DFT results

encounter complex for gas-phase conversion of Al(CH<sub>3</sub>)<sub>2</sub>Cl and TiCl<sub>4</sub> into Al(CH<sub>3</sub>)Cl<sub>2</sub> and Ti(CH<sub>3</sub>)Cl<sub>3</sub> by ligand exchange, spin-zero state by ωB97X-D3(BJ) -> entropy minus the summed entropies of the isolated reactants, all at 1 bar and 298 K -163.4 J/(mol K), bond length d_Cl–Ti of the additional bond between the two reacting species 2.49 Å, bond order (Mayer) of the additional Cl···Ti bonding interaction between the reactants 0.61, net Hirshfeld charge on the first reactant moiety -0.01 e